Computed values

Calculations on Pca2₁ Hf0.5Zr0.5O2 with 6.25% Y on cation sites and 3.12% F on anion sites (mechanically free, single SQS configuration Hf15Zr15Y2O62F2, uniform polarization flip, spacer layers turn polar and polar layers turn into spacers) with DFT (PBEsol) (remark: the same calculation in r2SCAN+rVV10 missed its lab check; real films switch at far lower fields) yield an intrinsic coercive field for forward switching, from the steepest slope of the energy path of 13.7 MV/cm and an Ec,int from the path's maximum slope, backward direction of 8.5 MV/cm.
With r²SCAN+rVV10, we obtain for polar o-ZrO2 with 6.25% of the cations replaced by Sc and 1.56% of the O sites left vacant as compensation (ε = 0% (biaxial), (001) film, Zr30Sc2O63 SQS supercell, uniform P reversal along the tetragonal-mediated path) (remark: this method missed its lab check; real films switch at far lower fields) an intrinsic coercive field for forward switching, from the steepest slope of the energy path of 8.5 MV/cm and an Ec,int from the path's maximum slope, backward direction of 7.9 MV/cm.